a single W adatom on two layers of pseudomorphic Ru on Cu(111)
functional: r2SCAN+rVV10
remark: not checked against measurements; the adatom is partly embedded, or the surface buckles under it; probably depends on the cell's size; the slab's magnetism may be an artefact; the added element's arrangement is assumed
ΔE_hop, easy direction: 0.524 eV

P_1 on Pt(100)
functional: RPBE
remark: the same calculation in r2SCAN+rVV10 missed its lab check on barriers
ΔE_hop, easy direction: 1.258 eV

Hf_1 on Mo(100)
functional: DFT (PBEsol)
remark: the same calculation in r2SCAN+rVV10 missed its lab check on barriers; probably depends on the cell's size
ΔE_hop, easy direction: 0.978 eV
activation energy for adatom exchange with a surface atom: 1.545 eV

V monomer on Ti(0001)
functional: r2SCAN+rVV10
remark: this method missed its lab check on barriers
ΔE_hop, easy direction: 0.031 eV

single W adatom on the Ta(110) surface whose outermost layer is one-quarter Zr
functional: RPBE
remark: not checked against measurements; the added element's arrangement is assumed
ΔE_hop, easy direction: 1.554 eV
activation energy for adatom exchange with a surface atom: 2.233 eV

isolated Mn adatom on O-terminated TiN(111) (a full O monolayer in place of the next N layer)
functional: RPBE
remark: the same calculation in r2SCAN+rVV10 missed its lab check on barriers; an idealized termination
ΔE_hop, easy direction: 0.405 eV

P_1 on Al(111)
functional: DFT (PBEsol)
remark: the same calculation in r2SCAN+rVV10 missed its lab check on barriers
ΔE_hop, easy direction: 0.336 eV

a single Ag adatom on Rh(111) under 3% of biaxial tension
functional: DFT (PBEsol)
remark: not checked against measurements
ΔE_hop, easy direction: 0.100 eV

single Ta adatom on clean TaC(100)
functional: r2SCAN+rVV10
remark: this method missed its lab check on barriers
ΔE_hop, easy direction: 0.335 eV

single Cl adatom on one-layer MoTe₂
functional: DFT (PBEsol)
remark: the same calculation in r2SCAN+rVV10 missed its lab check on barriers
ΔE_hop, easy direction: 0.047 eV

single O adatom on clean GaAs(110)
functional: r2SCAN+rVV10
remark: this method missed its lab check on barriers; the saddle lies beneath the surface
ΔE_hop, easy direction: 1.876 eV
second-lowest directional hopping barrier for surface diffusion: 2.018 eV

individual tantalum atom adsorbed on the (111) surface of iridium under an equibiaxial compressive strain of 3%
functional: r2SCAN+rVV10
remark: not checked against measurements
ΔE_hop, easy direction: 0.485 eV